Computed values

According to AM05, Zn3Ir3Co2 in Pmmm (1 + 1 superlattice) has a magnetic moment per atom of 0.43 μ_B/atom. At the MS0 level, Ga2VPO8 in P-4 (1 + 1 superlattice) shows an average electron effective mass of 2.94 m_0. According to r2SCAN meta-GGA, Ga2BiSb in P-4m2 (2 + 2 superlattice) has a mean atomic volume of 30.4 Å³ per atom. At the OFR2 level, W$_2$CoIr in Pmma (2 + 2 superlattice) (remark: doubtful: it includes the strain energy of another functional's geometry) shows a formation enthalpy of -0.08 eV/atom. According to N12-SX, HfZr$_3$Ti$_3$In in P$\bar{6}$m2 (1 + 1 superlattice) has a N(E) within ~0.4 eV of E$_F$ of 0.626 states/eV per atom. According to HSEsol, IrIn$_4$ in Fmmm has a N(E) within ~0.4 eV of E$_F$ of 0.494 states/eV per atom. At the MVS level, MoWCo$_8$Pt$_2$ in P$\bar{4}$m2 (1 + 1 superlattice) (remark: doubtful) shows a magnetic moment per atom of 1.04 μ_B/atom. According to DFT-LDA, In$_2$SbAs in P4/mmm (3 + 3 superlattice) has a N(E) within ~0.4 eV of E$_F$ of 0.532 states/eV per atom.